DFT results

At the hybrid DFT (HSE06) level, substrate-free 1L-GaS with one adsorbed Sb atom (remark: such sites, shapes and spins missed their lab check) shows a Δz of Sb above the outermost atomic plane (q = +1) of 2.34 Å, a q$_{Bader}$(Sb), charge state +1 of 0.61 e, a net spin magnetic moment (q = 0) of 3 μB, a separation between the Sb atom and its closest neighbour, S, for q = 0 of 4.36 Å, a Δz of Sb above the outermost atomic plane (q = 0) of 3.83 Å and a q$_{Bader}$(Sb), charge state 0 of 0.01 e.